We ran r2SCAN on Ba3LaBi2O9 (space group P-3m1) and found that its distance between the nearest bismuth and oxygen atoms is 2.09 Å, its distance between the nearest lanthanum and oxygen atoms is 2.33 Å and its distance between the nearest barium and oxygen atoms is 3.05 Å.

When Sr2AuZn (space group P21/m) is calculated with r2SCAN, the distance between the nearest gold and zinc atoms is 2.68 Å and the distance between the nearest strontium and zinc atoms is 3.27 Å.

We ran r2SCAN on HfTiAuIn (space group P4mm) and found that its distance between the nearest titanium and gold atoms is 2.84 Å, its distance between the nearest hafnium and gold atoms is 2.95 Å and its distance between the nearest titanium and indium atoms is 3.03 Å.

When LiLa2AgO2S2 (space group P-4m2) is calculated with r2SCAN, the distance between the nearest lanthanum and oxygen atoms is 2.37 Å, the distance between the nearest silver and sulfur atoms is 2.57 Å and the distance between the nearest lithium and sulfur atoms is 2.57 Å.

We ran r2SCAN on CaNpTcO6 (space group P-31c) and found that its distance between the nearest technetium and oxygen atoms is 2.00 Å, its distance between the nearest neptunium and oxygen atoms is 2.08 Å and its distance between the nearest calcium and oxygen atoms is 2.38 Å.

We ran r2SCAN on La2Rh4IrSb3 (space group P-4m2) and found that its distance between the nearest rhodium and iridium atoms is 2.57 Å, its distance between the nearest rhodium and antimony atoms is 2.57 Å and its distance between the nearest lanthanum and antimony atoms is 3.41 Å.

We ran r2SCAN on Hf3PtCu2 (space group P-3m1) and found that its distance between the nearest hafnium and copper atoms is 2.67 Å and its distance between the nearest hafnium and platinum atoms is 2.81 Å.

We ran r2SCAN on YScZn2 (space group P4/mmm) and found that its distance between the nearest scandium and zinc atoms is 2.99 Å and its distance between the nearest yttrium and zinc atoms is 2.99 Å.

When C15 HoRh2 is calculated with r2SCAN, the nearest-neighbour Rh–Rh distance is 2.64 Å and the distance between the nearest holmium and rhodium atoms is 3.09 Å.

We ran r2SCAN+rVV10 on ordered BaSe0.75S0.25 (space group Cmmm) and found that its distance between the nearest barium and sulfur atoms is 3.24 Å and its distance between the nearest barium and selenium atoms is 3.28 Å.

We ran r2SCAN on LaMoN3 (space group C2/c) and found that its distance between the nearest molybdenum and nitrogen atoms is 1.77 Å and its distance between the nearest lanthanum and nitrogen atoms is 2.43 Å.

When Ag3MoCl8 (space group C222) is calculated with r2SCAN+U+rVV10, the distance between the nearest silver and chlorine atoms is 2.45 Å and the distance between the nearest molybdenum and chlorine atoms is 2.45 Å.